Computed values

gaseous ZnCl(O2CH), name: chloro(formato)zinc / ωB97M-V//ωB97X-D3(BJ) / Zn 4s AO contribution to the excess-electron MO (optimized anion) 57 % / Cl 3p AO contribution to the excess-electron MO (optimized anion) 11 % / O 2p AO contribution to the excess-electron MO (optimized anion) 8 % / added-electron orbital character not attributable to occupied free-atom shells (geometry-optimized anion) 20 % / rms radius of the added electron's orbital at the anion equilibrium geometry 2.0 Å
gaseous ZnH(NiPr2), name: (diisopropylamido)hydridozinc / ωB97M-V//ωB97X-D3(BJ) (remark: the ion is at best metastable) / Zn 4s AO contribution to the excess-electron MO (optimized anion) 36 % / H 1s AO contribution to the excess-electron MO (optimized anion) 18 % / N 2p AO contribution to the excess-electron MO (optimized anion) 5 % / added-electron orbital character not attributable to occupied free-atom shells (geometry-optimized anion) 36 % / rms radius of the added electron's orbital at the anion equilibrium geometry 2.3 Å